Ti3Fe2Ge (#227) / GGA-PBE / largest spin moment on one atom: 0.000 μB